Q: What does r2SCAN+rVV10//rev-vdW-DF2 give for the reaction Mo((CH3)3CN)* → Mo(CH3C(CH2)(CH3)N)* + H* on Si-terminated Mo3Si(110) (remark: this method puts whole depositions too far uphill)?
A: The reaction energy (each species adsorbed separately) is 0.55 eV.

Task: estimate the RPBE//rev-vdW-DF2 result for the reaction SiH2OC(CH3)(CHC(CH3)(O))* → SiHOC(CH3)(CHC(CH3)(O))* + H* on Ni/Si-terminated NiSi(010) (axes b < a < c) (remark: not checked against measurements).
Answer: reaction energy (each species adsorbed separately) -0.14 eV

Task: estimate the RPBE//rev-vdW-DF2 result for AlH(CH3)2F* + RuF4* -> Al(CH3)2F* + RuHF4* on Al-terminated RuAl (100) (remark: this method puts whole depositions too far uphill).
Answer: reaction energy (each species adsorbed separately) 0.45 eV

Q: What does optB88-vdW//r2SCAN+rVV10 give for the reaction O-H* + MoCl5 → O-MoCl4* + HCl at a full inhibitor layer of ethanol (bound by EtOH + OH* → C2H5O* + H2O; 5.6 per nm²), less one molecule per cell, on Cu2O(100) with 5.6 bridging OH per nm² (a model of copper's native oxide) (1.43 nm² cell) (remark: not checked against measurements; the separated products may be too high)?
A: The reaction energy (from the separated reactants to the separated products) is -0.89 eV.

Q: What does HSE06-D3(BJ)//r2SCAN+rVV10 give for the reaction [C6H13S]* + MoCl5 → Cl* + [C6H13S]MoCl4 at a full inhibitor layer of hexanethiol (bound by HexSH + OH* → C6H13S* + H2O; 4.5 per nm²) on amorphous Al2O3 with 7.2 OH per nm² (1.11 nm² cell) (remark: not checked against measurements; one patch of a glass that a learned potential made; the separated products may be too high; the slab has a lower form)?
A: The reaction energy (from the separated reactants to the separated products) is -0.20 eV.

Q: What does optB88-vdW//rev-vdW-DF2 give for the reaction RuO(CH2CHCHCH2)* → RuO* + CH2CHCHCH2* on Ru(0001) (remark: this method puts whole depositions too far uphill)?
A: The reaction energy (each species adsorbed separately) is 0.17 eV.

Q: What does rev-vdW-DF2 give for the dissociation of adsorbed SiCl2N(CH3)2 into adsorbed N(CH3)2 and SiCl2 on the Si-terminated C54 TiSi2(111) surface (remark: not checked against measurements)?
A: The reaction energy (each species adsorbed separately) is 0.39 eV.

Task: estimate the RPBE//rev-vdW-DF2 result for the reaction Mo(cyclo[CCHCHCHCH])CpCl2* → MoCpCl2* + cyclo[CCHCHCHCH]* on Mo(110) (remark: this method puts whole depositions too far uphill).
Answer: reaction energy (each species adsorbed separately) 0.11 eV